Computed values

strontium titanium oxide in No. 11 by SCAN (remark: doubtful: it includes the strain energy of another functional's geometry) → energy of formation -3.43 eV/atom; vs measured: SrTiO3 (Pm-3m): formation enthalpy -398.9 kcal/mol
Cd1 Ge4 Te5 in No. 139 by optB88-vdW → calculated band gap 0.00 eV
Ni1 O2 Pd1 in No. 98 by DFT-PBEsol → energy of formation -0.71 eV/atom
Ag1 In1 Se1 Te1 in No. 24 by DFT-r2SCAN → lattice constant a 6.288 Å, lattice constant b 6.401 Å, lattice constant c 12.32 Å, density 5.750 g/cm³, mean distance to the nearest neighbour 2.684 Å
ordered In0.8Al0.2As in No. 44 by r²SCAN+SOC → hole mass (harmonic mean over directions) 0.075 m_e
Fe1 O3 Sr2 in No. 71 by DFT-PBEsol (remark: without LO-TO splitting) → top optical phonon 574 cm-1
Ba5 P1 Sb3 in No. 36 by r²SCAN+rVV10 (remark: doubtful) → mean electron mass 1.02 m_e
Be1 S1 Se1 Te1 Zn2 in No. 8 by DFT-PBEsol → mean electron mass 0.15 m_e
lithia in No. 136, (110) in-plane biaxial strain of -1.2% by DFT-PBEsol → static permittivity 7.4; vs measured: unstrained Li2O (Fm-3m): static permittivity 8.1 (single crystal, 298 K)
CaCo2SiSn in I4mm by DFT-HSE06 → calculated band gap 0.00 eV
AgGaP2S6 in C2 by DD-r²SCANH → calculated band gap 2.29 eV
alpha-dimagnesium tricarbide, [001]–[010] shear strain: +4.5% by HLE17 → calculated smallest direct gap 3.110 eV